Computed values

FePt6Zn in P4/mmm, #123 by DFT (r2SCAN) => imaginary part of the interband dielectric function at 3 eV 16, imaginary part of the interband dielectric function at 5 eV 5.1
HfGaAl2 in I4/mmm by DFT (r2SCAN) => atomic volume 17.0 Å³/atom
Rb3NaPa2Te6 in C2/m, #12 by r²SCAN+rVV10 shifted to the HSE06 gap => computed E_onset − E_g 0.39 eV, direct-transition absorption onset at α = 10 × 10⁴ cm⁻¹ 3.80 eV, absorption coefficient at 589 nm from direct transitions 0.00 per μm, ideal solar conversion efficiency of a 0.5 micron thick PV cell without phonon-assisted absorption 5.3 %
SrMnNb2N4 in Cmcm, #63 by DFT (r2SCAN) => atomic volume 12.0 Å³/atom
La2Rh3CuGa4 in P-4m2, #115 by DFT (r2SCAN) => ΔE_f -0.74 eV/atom
YH2Br in R-3m by hybrid DFT (HSE06) => computed smallest direct gap 2.70 eV, computed energy gap including spin-orbit interaction 2.40 eV
KNaHgTe2 in I-4m2 by r²SCAN+rVV10 => energy above the convex hull 21 meV/atom, cohesive energy per atom 2.36 eV/atom, mass per unit volume 5.28 g/cm³, heat of formation with spin-orbit effects included -0.801 eV/atom
LaGe3 in R-3m, #166 by DFT (r2SCAN) => imaginary part of the interband dielectric function at 3 eV 16, imaginary part of the interband dielectric function at 5 eV 7.7